DFT results

According to r²SCAN, BiGaCr₂S₆ [P2₁/m] (temperature: 300 K) has a median free path (heat carriers) of 34 nm, a median speed (heat carriers) of 2.0 km/s and a median lifetime (heat carriers) of 15 ps. According to r2SCAN+rVV10, Ag₂SnSiTe₄ [Fmm2] (temperature: 300 K) has a median free path (heat carriers) of 5.7 nm, a median speed (heat carriers) of 1.1 km/s and a median lifetime (heat carriers) of 5.2 ps. At the r2SCAN+rVV10 level, Cs₂HgO₂ [I4/mmm] (temperature: 300 K) shows a median free path (heat carriers) of 9.1 nm, a median speed (heat carriers) of 1.3 km/s and a median lifetime (heat carriers) of 7.0 ps. According to r²SCAN, ordered Hf₀.₇₅Zr₀.₂₅O₂ [P1] (temperature: 300 K) has a median free path (heat carriers) of 52 nm, a median speed (heat carriers) of 3.0 km/s and a median lifetime (heat carriers) of 15 ps. According to r²SCAN, Pt₃Si [Pnma] (temperature: 300 K) has a median free path (heat carriers) of 3.5 nm, a median speed (heat carriers) of 1.3 km/s and a median lifetime (heat carriers) of 2.5 ps. According to r2SCAN+rVV10, KLaSiSe₄ [P2₁] (temperature: 600 K) has a median free path (heat carriers) of 6.0 nm, a median speed (heat carriers) of 1.6 km/s and a median lifetime (heat carriers) of 3.4 ps. According to r2SCAN+rVV10, SrMg₂As₂ [P-3m1] (temperature: 600 K) has a median free path (heat carriers) of 19 nm, a median speed (heat carriers) of 2.6 km/s and a median lifetime (heat carriers) of 7.0 ps. At the r²SCAN level, BaAl2SiS6 [P1] (at 600 K) shows a median free path (heat carriers) of 4.3 nm, a median speed (heat carriers) of 2.0 km/s and a median lifetime (heat carriers) of 2.1 ps. At the r²SCAN level, MgZnTi₂O₆ [R3] (temperature: 300 K) shows a median free path (heat carriers) of 51 nm, a median speed (heat carriers) of 4.3 km/s and a median lifetime (heat carriers) of 9.3 ps. According to r²SCAN, half-Heusler ZrRuTe (temperature: 300 K) has a median free path (heat carriers) of 54 nm, a median speed (heat carriers) of 2.7 km/s and a median lifetime (heat carriers) of 15 ps. At the r2SCAN+rVV10 level, ScSbSe₃ [R3m] (temperature: 300 K) shows a median free path (heat carriers) of 41 nm, a median speed (heat carriers) of 2.0 km/s and a median lifetime (heat carriers) of 15 ps. At the r²SCAN level, lithium indium molybdate [C2/c] (temperature: 600 K) shows a median free path (heat carriers) of 7.4 nm, a median speed (heat carriers) of 2.8 km/s and a median lifetime (heat carriers) of 2.5 ps.